## hydrogen-passivated Si₀.₅Ge₀.₅(100)-2×1 surface with a single H bonded to every dimer atom, etch step (*Si)GeH3 + H(g) → *Si• + GeH4(g) (H• breaking the last Ge-Si back bond, from the Ge side; once the site has reacted with 2 H2), at a site with one Ge that starts bonded to H at 1.53, H at 1.53, H at 1.54 and Si at 2.40 Å, whose 2.40 Å bond breaks, 1.22 nm² cell
r2SCAN+rVV10 results
remark: one random arrangement of the alloy
vibrational zero-point correction to ΔE_ads of the unreacted molecule: 0.02 eV

## hydrogen-terminated Ge(001)-2×1 surface, reaction GeH3(g) + H* → GeH4(g) (abstraction by a radical) at a surface Ge atom, 2.56 nm² cell
r2SCAN+rVV10 results
zero-point vibrational contribution to ΔE_ads in the pre-reaction state: 0.04 eV
ZPE contribution to the overall reaction energy, with reactants and products both at infinite separation: 0.06 eV